Compound; Symmetry; Theory; Energy of formation [eV per atom]
monoclinic Rh2MnSe4; No. 12; SevenNet-l3i5 (machine-learned potential); -0.38